{"formula": "Ga3ScO6", "sg": "R3", "case": "R3 order with 39% unlike pairs", "xc": "PBE", "remark": "doubtful: it includes the strain energy of another functional's geometry", "heat of formation [eV atom⁻¹]": -2.2}
{"formula": "ScInN2", "sg": "No. 59", "xc": "PET-MAD-S 1.6 (machine-learned potential)", "heat of formation [eV atom⁻¹]": -1.1}
{"formula": "cubic PbTiO3", "sg": "Pm-3m", "xc": "rSCAN", "heat of formation [eV atom⁻¹]": -2.5, "experiment": "PbTiO3 (distorted CaTiO3 type, P4mm): formation enthalpy = -286.5 kcal/mol, or -2.485 eV/atom (298 K)"}
{"formula": "In2AsSb", "sg": "No. 115", "xc": "PBE", "heat of formation [eV atom⁻¹]": -0.2}
{"formula": "Ba3ZrSn2O9", "sg": "No. 123", "xc": "PBEsol", "heat of formation [eV atom⁻¹]": -2.7}
{"formula": "MnFePdNi", "sg": "No. 156", "xc": "MACE-MPA-0 (machine-learned potential)", "heat of formation [eV atom⁻¹]": 0.1}
{"formula": "WNbS4", "sg": "No. 187", "xc": "LDA", "heat of formation [eV atom⁻¹]": -1.2}
{"formula": "MgAl2O4", "sg": "No. 74", "xc": "r2SCAN", "remark": "doubtful: it includes the strain energy of another functional's geometry", "heat of formation [eV atom⁻¹]": -3.3, "experiment": "MgAl2O4 (Fd-3m): formation enthalpy = -548.76 kcal/mol (298 K)"}
{"formula": "Ta2F", "sg": "No. 69", "xc": "PBEsol", "heat of formation [eV atom⁻¹]": -0.8}
{"formula": "WMoSeTe3", "sg": "No. 156", "xc": "rSCAN", "remark": "doubtful: it includes the strain energy of another functional's geometry", "heat of formation [eV atom⁻¹]": -0.3}
{"formula": "GeIn2S2Te2", "sg": "No. 44", "xc": "PET-MAD-S 1.6 (machine-learned potential)", "heat of formation [eV atom⁻¹]": -0.3}
{"formula": "Ba3HfSn2O9", "sg": "P4/mmm", "xc": "WC", "remark": "doubtful: it includes the strain energy of another functional's geometry", "heat of formation [eV atom⁻¹]": -2.7}
{"formula": "Pb3Ge3Si4", "sg": "No. 44", "xc": "revPBE", "remark": "doubtful: it includes the strain energy of another functional's geometry", "heat of formation [eV atom⁻¹]": 0.3}
{"formula": "GeSiCSn", "sg": "No. 156", "xc": "MACE-MPA-0 (machine-learned potential)", "heat of formation [eV atom⁻¹]": 0.4}
{"formula": "Ge3Si3N8", "sg": "No. 5", "xc": "PBE", "remark": "doubtful: it includes the strain energy of another functional's geometry", "heat of formation [eV atom⁻¹]": -0.4}
{"formula": "NaLiIn2Se4", "sg": "No. 20", "xc": "BLYP", "remark": "doubtful: it includes the strain energy of another functional's geometry", "heat of formation [eV atom⁻¹]": -0.9}